Simulation summary

Compound; System; Functional; Remark; (+1/0) charge transition level above the VBM of amorphous InGaZnO4 [eV]
oxygen vacancy (V_O) close to the interface between amorphous SiO2 and amorphous InGaZnO4 (model 2); 2.1 angstroms inside the InGaZnO4 (amorphous) from interface 2; hybrid DFT (HSE06); "one site in one model; a metastable level; the glass itself may hold the carrier; this method missed its lab check"; 2.60